DFT results

[r²SCAN] Co5AlCu (I4mm, No. 107), on the lattice of Co5NiCu: magnetic moment per atom = 1.12 μ_B/atom
[GGA-PBEsol] Co2PtSiGe (Amm2, No. 38), at 2 GPa: magnetic moment per atom = 0.00 μ_B/atom
[GGA-PBEsol] Ba3Ge2Si2 (Immm): cell volume per atom = 28.5 Å³ per atom
[HSE] LuFe2CoC (P4/mmm): calculated energy gap = 0.00 eV